Calculated properties

crystal  space group  case  theory  remark  result
Sn4GeSi9  Cm  -  HSEsol  -  DOS within ~0.4 eV of E_F 0.137 states/eV per atom
monoclinic Ga₆Te₄SeS  Cm  ultrathin sheet, 1-layer  rVV10  -  harmonic mean of the directional hole effective masses 0.504 mₑ
orthorhombic ordered ZnS₀.₂₅Se₀.₂₅Te₀.₅  Pmm2  neutral antisite Se on the S sublattice (Se(S)), calculated in a cell of 32 atoms  HSE06  -  mean radial displacement of the defect's first coordination shell (positive outward) 0.093 angstrom; maximum host-atom displacement 0.095 angstrom
monoclinic strontium aluminum arsenide Sr₃Al₂As₄  C2/c  -  r2SCAN  -  formation energy per atom -1.2 eV per atom
trigonal WTa₄C₂N₃  P3m1  neutral N vacancy (V(N)) (site 1 of 3), calculated in a cell of 40 atoms  PBEsol  -  DOS within ~0.4 eV of E_F 0.291 states/eV per atom
hexagonal potassium lutetium oxide KLuO₂(112̄0) surface  P6₃/mmc  d_slab = 8.4 Å  HSE06  -  CBM depth below vacuum 0.9 eV
IrPt3  P4/nmm  (100) surface, 5.5 Å film  HSE06  -  calculated band gap 0.0 eV
BaCaGa6SiGe  Amm2  -  AM05  doubtful: it includes the strain energy of another functional's geometry  formation energy per atom -0.4 eV per atom
orthorhombic silver palladium indium antimonide Ag₃Pd₃InSb  Imm2  -  optB88-vdW  doubtful: it includes the strain energy of another functional's geometry  formation energy per atom -0.2 eV per atom
tetragonal lanthanum copper aluminum silicide LaCuAlSi₂(100) surface  I4̄m2  d_slab = 4.1 Å  HSEsol  doubtful  DOS within ~0.2 eV of E_F 0.590 states/eV per atom
TiMo3C2N2  P3m1  neutral Mo vacancy (site 1 of 3), 32-atom cell  HSE06  -  largest on-site spin moment 0.635 μ_B
monoclinic ordered Ga₀.₈₇₅Al₀.₁₂₅P  Pm  neutral Ga vacancy (V(Ga)) (site 3 of 5), calculated in a cell of 32 atoms  HSE06  -  calculated largest energy gap near the Fermi level 1.315 eV; cell spin magnetic moment 3 μ_B; largest on-site spin moment 0.391 μ_B